When ordered Ge1.5Sn1.5N4 in Pm is calculated with PBEsol+D3, the formation energy is 0.0 eV atom⁻¹. When Mn_W in TaW2Si6 in C2/m (sublattice concentration 1/6) is calculated with MACE-MPA-0 (machine-learned potential), the energy of substitution is 0.4 eV. We ran PBE on an ordered InAs0.75Sb0.25(11-20) slab in P3m1 (4.4-Å-thick slab) and found that its average distance from each atom to its closest neighbor is 2.648 angstrom, its extent of the slab's atomic coordinates along the surface normal is 3.181 angstrom and its shortest interatomic distance d_min is 2.620 angstrom. We ran PBEsol on P substituting for Ge in zinc-blende SiGe in F-43m (1 in 16) and found that its unit cell dimension a is 5.517 angstrom, its average bond length at the dopant site (4 nearest neighbors) is 2.338 angstrom and its per-atom volume change ΔV/V0 is -1.157 %. We ran PBEsol on neutral Ti_i in Ag2Ti3TeP6O24 in R3 (36-atom simulation cell) and found that its displacement d_max of the most displaced host atom is 0.839 angstrom. When ordered Mg0.25Cd0.25Zn0.5O in Amm2 is calculated with LDA, the electron effective mass is 0.16 m₀. When the (010) surface of Zn2SSe in Pmc21 (13.7 Å film) is calculated with PBEsol, the ionization energy is 5.8 eV. We ran PBE on CaMg7Si4 in P-43m and found that its mh* (harmonic average over directions) is 0.438 m₀, its modulus of rigidity (Hill average) is 38.14 GPa, its E_Hill is 91.60 GPa, its highest Gamma-point phonon wavenumber of the calculated cell is 314.6 cm^-1, its formation energy referenced to the Fm-3m phases of Mg2Si and Ca2Si is 16.68 meV per atom and its VRH Poisson's ratio is 0.201. We ran PBE on an ordered Sn0.5Si0.5O2(010) slab in Cmmm (9.7-Å-thick slab) and found that its calculated electronic band gap is 1.4 eV. When Al substituting for Si (site 3 of 3) in Sn2GeSi3N8 in Pm (1 in 6) is calculated with PBE (remark: doubtful: the moment doesn't fit the electron count, so bands are partly filled on this k-mesh), the calculated max. energy gap near EF is 1.628 eV and the calculated energy gap between occupied and unoccupied states is 0.000 eV. When a Nb2SiC(110) slab in P4/mmm (7.3-Å-thick slab) is calculated with optB88-vdW (remark: doubtful: it includes the strain energy of another functional's geometry), the specific surface energy is 0.6 J m-2. When Cu_Zn (site 1 of 2) in ordered Mg0.5Zn0.5O in P3m1 (sublattice concentration 1/8) is calculated with PBEsol, the unit cell dimension a is 3.262 angstrom, the lattice parameter c is 10.28 angstrom, the average bond length at the dopant site (4 nearest neighbors) is 1.983 angstrom and the per-atom volume change ΔV/V0 is -0.181 %. When an In3P2As(010) slab in Imm2 (18.9-Å-thick slab) is calculated with PBEsol, the electron affinity χ is 4.4 eV. We ran PBEsol+D3 on CaCdF4 in Pmmn and found that its average volume per atom is 13 Å³ per atom. We ran PBE on SnSiGe2 in R3m and found that its density of states N(E) averaged over approximately EF ± 0.2 eV is 0.040 states/eV per atom. When a TiClF(11-20) slab in P6_3/mmc (6.1-Å-thick slab) is calculated with LDA, the E_vac − EF is 4.2 eV. We ran GFN1-xTB (tight binding) on W14TaMo in I-42m and found that its modulus of rigidity (Hill average) is 77.81 GPa, its E_Hill is 213.3 GPa, its highest Gamma-point phonon wavenumber of the calculated cell is 405.9 cm^-1 and its formation energy referenced to the P-4m2 phases of W7Mo and W7Ta is -51.34 meV per atom. When Sn3PtSe8 in C2/m is calculated with vdW-DF-cx, the calculated electronic band gap is 0.3 eV. When neutral V_Mo in ordered W0.5Mo0.5S2 in P-6m2 (24-site supercell, all Δμ = 0 relative to the elemental phases) is calculated with MACE-MPA-0+D3(BJ) (machine-learned potential), the E_form is 5.6 eV. When HfTiN2 in P4/mmm is calculated with PBEsol, the average volume per atom is 10 Å³ per atom. When ordered Si0.5Sn0.5 in Imm2 is calculated with revPBE+D3(BJ) (remark: doubtful: it includes the strain energy of another functional's geometry), the formation energy is 0.2 eV atom⁻¹. We ran r²SCAN on Ti3CN2 in C2/m and found that its formation energy is -1.7 eV atom⁻¹. When a B2NP(11-20) slab in P3m1 (4.3-Å-thick slab) is calculated with HSE06@PBE, the electron affinity χ is 4.8 eV. When neutral V_As in Ge3As4 in P-43m (28-atom simulation cell) is calculated with PBE, the mean radial shift ⟨Δr⟩ of the defect's first neighbours (negative if inward) is -0.293 angstrom and the displacement d_max of the most displaced host atom is 0.299 angstrom.